Task: estimate the PET-MAD-S 1.6 (machine-learned potential) result for TiIrZn2 (F-43m).
Answer: V/N 14.4 Å³/atom

Task: estimate the HSEsol result for a monoclinic CoCu₂(001) slab (P2/m) (6.2 Å thin film) (remark: doubtful: the run may have ended in a false, metastable or unconverged electronic or spin state).
Answer: density of states N(E) averaged over approximately EF ± 0.2 eV 0.284 states/eV per atom, spin polarisation in the vicinity of the Fermi level -17.67 % and largest single-site spin moment (m_max) 2.279 Bohr magnetons

Task: estimate the vdW-DF-C09 result for tetragonal Cr₂Rh₃Zn (P4/mmm).
Answer: magnetic moment per atom 0.88 μB per atom

Task: estimate the MACE-MPA-0 (machine-learned potential) result for a trigonal Ni₂Ga₂Al(112̄0) slab (P3̄m1) (4.0 Å thin film).
Answer: E_surf 1.27 J/m^2

Q: What does OFR2 give for cubic TaRuNi₄ (F4̄3m)?
A: The density of states N(E) averaged over approximately EF ± 0.4 eV is 1.223 states/eV per atom, the spin polarisation in the vicinity of the Fermi level is -8.60 % and the largest single-site spin moment (m_max) is 0.356 Bohr magnetons.

Task: estimate the GGA-PBEsol result for Mg substituting for Ag (Mg(Ag)) in orthorhombic Ca₅Ag₂Cd (Fmmm) (1/8 substitution).
Answer: ΔE_sub 0.86 eV

Task: estimate the GGA-PBEsol result for Pb substituting for Ga (Pb(Ga)) in cubic NaIn₂GaF₆ (Fm3̄m) (1/4 substitution).
Answer: ΔE_sub 2.58 eV

Task: estimate the r²SCAN result for Si substituting for O (Si(O)) in gamma-Mg₂GeO₄ (1/32 substitution).
Answer: calculated electronic gap between occupied and empty levels 0.960 eV